Formula & Space group & Case & Functional & Remark & Result \\
\hline
orthorhombic ordered Cd$_{0.5}$Hg$_{0.5}$S & Pna2$_{1}$, no. 33 & - & HSE06 & - & theoretical bandgap energy 1.29 eV \\
orthorhombic ZrTi$_{2}$C & Cmmm, no. 65 & - & r²SCAN & - & mean atomic volume 16.0 Å³/atom \\
AlB2-type TiB2 & P6/mmm & +3.38% shear strain between [1-100] and [11-20] & rVV10 & - & DOS within ~0.2 eV of E$_{F}$ 0.135 states/eV per atom; ΔE vs. the undeformed cell 8.840 meV/atom; shearing stress 9.751 GPa \\
hexagonal MnAl$_{5}$ & P$\bar{6}$2m, no. 189 & - & SevenNet-0 (machine-learned potential) & without LO-TO splitting & maximum zone-center phonon frequency (no LO-TO splitting) 327 cm-1 \\